Calculated properties

Q: What does hybrid DFT (HSE06) give for (V_O + N) near the interface of amorphous SiO2 with overlying orthorhombic HfO2(100) (offset 0.3 Å from interface no. 1 toward the interior of the orthorhombic HfO2) (remark: one site in one model; a metastable level; includes a wider rearrangement of the stack; this method missed its lab check)?
A: The position of the +2/+1 level above the valence-band top of orthorhombic HfO2 is 2.20 eV and the position of the +1/0 level above the valence-band top of orthorhombic HfO2 is 2.03 eV.